rev-vdW-DF2 gives the reaction Me-amd* + HI* → HMe-amd* + I* on Ru(0001) (HMe-amd: N,N'-dimethylacetamidine, Me-amd: N,N'-dimethylacetamidinate) (remark: this method missed its lab check) a barrier height from the separately adsorbed reactants of 0.17 eV.
RPBE//rev-vdW-DF2 gives the reaction CCHCHCHCC* + O* → CCCHCHCC* + OH* on Mo(111) a barrier height from the separately adsorbed reactants of 1.37 eV.
RPBE//rev-vdW-DF2 predicts that the reaction CHCHCHCHCCHO* + O* → CCHCHCHCCHO* + OH* on the Ir(211) surface (remark: a much lower path may exist) has a barrier height from the separately adsorbed reactants of 2.35 eV.
RPBE//rev-vdW-DF2 predicts that the reaction TiF4* + SiI3* → TiF3* + SiFI3* on Si-terminated C49-TiSi2(021) (axes a < c < b) (remark: the surface itself rearranges; an adsorbate has partly split; further bonds break past the saddle) has a barrier height from the separately adsorbed reactants of 0.44 eV.
RPBE//rev-vdW-DF2 predicts that the reaction CH2CHCH2* + O* → CH2CHCH* + OH* on the Rh(111) surface has a barrier height from the separately adsorbed reactants of 1.65 eV.